Within MACE-MPA-0 (machine-learned potential), Co2NiSn4 (R-3m, #166) is found to have a C44 of 57.37 GPa, a ν (Hill average) of 0.325, a longitudinal sound velocity vl (polycrystalline) of 4.277 km/s, a polycrystalline transverse sound velocity of 2.179 km/s and a θD from elastic constants of 274.9 K. BaWO4 (I41/amd, #141) was studied in DFT-LDA, where its volume per atom equals 18.4 Å3/atom. MgCdCu2 (Fm-3m, #225) was studied in r²SCAN, where its density ρ equals 7.162 g/cm³, its average nearest-neighbor distance equals 2.708 Å, its lattice constant a equals 6.255 Å and its mean bond length between the Cd site and its 12 nearest neighbours equals 2.848 Å. Within DFT-LDA, ScTi5W2Zn4 (I4/mmm, #139) is found to have an electronic density of states near the Fermi level (within about 0.4 eV) of 0.968 states/eV per atom, a DOS spin polarization near EF of -0.67 % and a maximum local spin moment of 0.297 μB. Within GGA-PBEsol, InBPAs (Pmm2, #25) is found to have a frequency of the lowest Γ-point optical mode (negative values denote imaginary frequencies) of 23.92 1/cm. Within GGA-PBEsol, SrAu2ZnGa (I-4m2, #119) is found to have an electronic density of states near the Fermi level (within about 0.2 eV) of 0.463 states/eV per atom, a G_VRH of 16.06 GPa, a Young's modulus (Voigt–Reuss–Hill average) of 45.04 GPa, a C11 of 90.41 GPa, a C12 of 62.52 GPa and a C13 of 73.68 GPa. SrMgAg2In2 (P-3m1) was studied in r2SCAN+SOC, where its electronic density of states near the Fermi level (within about 0.2 eV) equals 0.394 states/eV per atom. Within DFT-LDA, YScZn2 (Fm-3m) is found to have a volume per atom of 19.1 Å3/atom.